Calculated properties

A sheet of MgI2 (two layers, parallel, I over I) was studied in r2SCAN+D3(BJ), where its electron affinity (EA) equals 2.48 eV. TaNbSi2C4 (P3m1) (superlattice with a 1 + 1 repeat) was studied in PET-OMAD-S (machine-learned potential), where its modulus of rigidity (Hill average) equals 81.28 GPa, its isotropic Young's modulus in the Voigt–Reuss–Hill (VRH) scheme equals 214.4 GPa and its maximum zone-centre vibrational frequency of the computational cell equals 735.0 1/cm. Within HSE06, SiGe (Pmma) (superlattice with a 2 + 2 repeat) is found to have a calculated bandgap of 0.96 eV. Measurements on Si0.5Ge0.5 (alloy, amorphous) find an optical gap of 1.45 eV (film, hydrogenated a-Si,Ge:H, about 50 at.% Ge, glow discharge, Tauc plot). A 2D sheet of Bi2Te3 (bilayer, parallel stacking, Te over Bi) was studied in HSE06, where its VBM depth below vacuum equals 5.30 eV. Within HSE06@PBE, a sheet of MoTe2 (two layers, turned 180°, Te over a hollow) (remark: doubtful: the step to a band edge, which was taken from another method's bands, may not hold here) is found to have a VBM depth below vacuum of 4.93 eV. Li2SrTaNbO7 (P4/mmm) (superlattice with a 2 + 2 repeat) was studied in LDA, where its formation energy from the elements equals -3.06 eV/atom. Within PBEsol, Hg2Zn2TeSSe2 (R3m) (superlattice with a 2 + 2 repeat) is found to have a mean atomic volume of 26.0 Å³/atom. Within PBEsol, Ga4P2AsSb (Cm) is found to have a mean Ga–neighbor distance (4 nearest neighbors) of 2.455 Å.